Calculated properties

[r2SCAN] Cu2 Rh4 Sr3 [C2/m, No. 12]: PDOS(EF) of strontium 4d orbitals per eV per atom of Sr = 0.18, PDOS(EF) of rhodium 4d orbitals per eV per atom of Rh = 0.75, PDOS(EF) of copper 3d orbitals per eV per atom of Cu = 0.15
[r2SCAN] As1 Pd1 Te1 [P213, No. 198]: PDOS(EF) of palladium 4d orbitals per eV per atom of Pd = 0.44, PDOS(EF) of arsenic 4s orbitals per eV per atom of As = 0.089, PDOS(EF) of arsenic 4p orbitals per eV per atom of As = 0.37, PDOS(EF) of tellurium 5s orbitals per eV per atom of Te = 0.041, PDOS(EF) of tellurium 5p orbitals per eV per atom of Te = 0.51